Computed values

Calculations on orthorhombic Sc2PbSb (space group Cmcm, #63) with r²SCAN yield an E_form of -0.82 eV per atom.
Calculations on orthorhombic Pb2SnHgTe4 (space group Cmmm, #65) with PBEsol yield an E_form of -0.25 eV per atom.
Calculations on orthorhombic PbSnS3 (space group Cmcm, #63) with r2SCAN+SOC yield an E_form of -0.52 eV per atom.
With r2SCAN+D3(BJ), we obtain for monoclinic HfZrTaSe6 (space group Cm, #8) an E_form of -1.32 eV per atom.